Simulation summary

Within PET-OMAD-S (machine-learned potential), Pb2Ge7Si (Imm2, #44) is found to have a Hill-averaged shear modulus G_H of 26.42 GPa, a Young's modulus E in the Hill approximation of 67.92 GPa, a highest Γ-point phonon frequency of the simulation cell of 342.5 cm-1, a Poisson's ratio (Hill) of 0.285, a polycrystalline P-wave velocity of 3.784 km s⁻¹ and a S-wave velocity of the polycrystalline material of 2.074 km s⁻¹.
Within PET-MAD-S 1.6+D3(BJ) (machine-learned potential), AsAt3 (R-3, #148) is found to have a Hill-averaged shear modulus G_H of 6.85 GPa, a Young's modulus E in the Hill approximation of 16.85 GPa, an elastic stiffness coefficient c11 of 23.14 GPa, an elastic stiffness coefficient c12 of 6.14 GPa, an elastic stiffness coefficient c13 of 4.87 GPa and an elastic stiffness coefficient c33 of 16.66 GPa.
Y2SSe2 (Immm) was studied in PET-OMAD-S (machine-learned potential), where its Hill-averaged shear modulus G_H equals 28.84 GPa, its Young's modulus E in the Hill approximation equals 72.90 GPa, its Poisson's ratio (Hill) equals 0.264, its polycrystalline P-wave velocity equals 4.434 km s⁻¹, its S-wave velocity of the polycrystalline material equals 2.512 km s⁻¹ and its Debye temperature from elastic wave velocities equals 278.2 K.
Within PET-OMat-S (machine-learned potential), LiSrSb (P4/nmm, #129) is found to have a Hill-averaged shear modulus G_H of 24.39 GPa, a Young's modulus E in the Hill approximation of 58.61 GPa, an elastic stiffness coefficient c11 of 71.84 GPa, an elastic stiffness coefficient c12 of 12.19 GPa, an elastic stiffness coefficient c13 of 21.06 GPa and an elastic stiffness coefficient c33 of 45.50 GPa.
Within r2SCAN, RbVOBr2Cl2 (C2, #5) is found to have a Hill-averaged shear modulus G_H of 4.56 GPa, a Young's modulus E in the Hill approximation of 11.52 GPa, a highest Γ-point phonon frequency of the simulation cell of 1052 cm-1, an energy relative to the composition-weighted average of RbVOBr4 and RbVOCl4 in their C2 forms of 6.550 meV/atom, a Poisson's ratio (Hill) of 0.264 and a polycrystalline P-wave velocity of 2.110 km s⁻¹.
Within PBEsol, HfNb2N (P4/nmm, #129) is found to have a Hill-averaged shear modulus G_H of 64.80 GPa, a Young's modulus E in the Hill approximation of 176.3 GPa, an elastic stiffness coefficient c11 of 290.0 GPa, an elastic stiffness coefficient c12 of 166.7 GPa, an elastic stiffness coefficient c13 of 163.3 GPa and an elastic stiffness coefficient c33 of 327.7 GPa.
Within SevenNet-l3i5 (machine-learned potential), LuLaO2 (R-3m, #166) is found to have a Hill-averaged shear modulus G_H of 46.89 GPa, a Young's modulus E in the Hill approximation of 123.3 GPa, an elastic stiffness coefficient c11 of 233.6 GPa, an elastic stiffness coefficient c12 of 110.7 GPa, an elastic stiffness coefficient c13 of 47.28 GPa and an elastic stiffness coefficient c33 of 159.5 GPa.
Within PET-MAD-S 1.6 (machine-learned potential), TiIrP (P-62m, #189) is found to have a Hill-averaged shear modulus G_H of 91.65 GPa, a Young's modulus E in the Hill approximation of 238.4 GPa, an elastic stiffness coefficient c11 of 388.4 GPa, an elastic stiffness coefficient c12 of 140.4 GPa, an elastic stiffness coefficient c13 of 142.0 GPa and an elastic stiffness coefficient c33 of 227.6 GPa.
Within MACE-MPA-0 (machine-learned potential), AgBi3S6 (P-1, #2) is found to have a Hill-averaged shear modulus G_H of 11.92 GPa, a Young's modulus E in the Hill approximation of 32.46 GPa, a Poisson's ratio (Hill) of 0.361, a polycrystalline P-wave velocity of 3.001 km s⁻¹, a S-wave velocity of the polycrystalline material of 1.400 km s⁻¹ and a Debye temperature from elastic wave velocities of 159.8 K.
Y2PdGa (Amm2) was studied in MACE-MPA-0 (machine-learned potential), where its Hill-averaged shear modulus G_H equals 23.98 GPa, its Young's modulus E in the Hill approximation equals 64.17 GPa, its Poisson's ratio (Hill) equals 0.338, its polycrystalline P-wave velocity equals 3.945 km s⁻¹, its S-wave velocity of the polycrystalline material equals 1.951 km s⁻¹ and its Debye temperature from elastic wave velocities equals 228.2 K.
Ga2SiO5 (Pnnm, #58) was studied in SevenNet-0 (machine-learned potential), where its Hill-averaged shear modulus G_H equals 59.37 GPa, its Young's modulus E in the Hill approximation equals 152.8 GPa, its highest Γ-point phonon frequency of the simulation cell equals 982.1 cm-1, its Poisson's ratio (Hill) equals 0.287, its polycrystalline P-wave velocity equals 6.838 km s⁻¹ and its S-wave velocity of the polycrystalline material equals 3.738 km s⁻¹.
Within PET-OMAD-S (machine-learned potential), Mg3Cu2Tl (P4/mmm, #123) is found to have a Hill-averaged shear modulus G_H of 19.83 GPa, a Young's modulus E in the Hill approximation of 52.80 GPa, an elastic stiffness coefficient c11 of 83.04 GPa, an elastic stiffness coefficient c12 of 42.66 GPa, an elastic stiffness coefficient c13 of 41.90 GPa and an elastic stiffness coefficient c33 of 59.29 GPa.